First-principles data

* Ga₁₆Os₇Zr₆ (Fm3̄m): DFT-r2SCAN ε_1 at 633 nm -5.2, ε″(633 nm) 20
* Al₂LaSr₂Sb₄ (C2/m): r2SCAN+rVV10 ε_1 at 633 nm 11, ε″(633 nm) 11
* Al₃Hf₃C₅ (P6₃/mmc): DFT-r2SCAN ε_1 at 633 nm 0.50, ε″(633 nm) 14
* RhCoVGe (I4̄m2): DFT-r2SCAN ε_1 at 633 nm 14, ε″(633 nm) 31
* VSc₂C₂ (C2/c): DFT-r2SCAN ε_1 at 633 nm 5.9, ε″(633 nm) 8.5
* Np2Be4AlSi3 (P-4m2): DFT-r2SCAN ε_1 at 633 nm 4.1, ε″(633 nm) 19
* AlIr₂TiCa (I4̄m2): DFT-r2SCAN ε_1 at 633 nm 5.4, ε″(633 nm) 20
* ZnAuSr (C2/m): DFT-r2SCAN ε_1 at 633 nm -3.1, ε″(633 nm) 15